Simulation summary

crystal & symmetry & theory & Debye temperature from elastic constants [K] \\
\hline
Mg$_{5}$NiO$_{6}$ & C2/m, no. 12 & DFT (PBEsol) & 843.5 \\
ordered Sn$_{0.4}$Ge$_{0.6}$ & Imma, no. 74 & GFN1-xTB (tight binding) & 218.5 \\
In6SbAs5 & Cm & PET-MAD-S 1.6 (machine-learned potential) & 221.8 \\
K$_{2}$LiInBr$_{2}$Cl$_{4}$ & P1, no. 1 & DFT (PBEsol) & 147.0 \\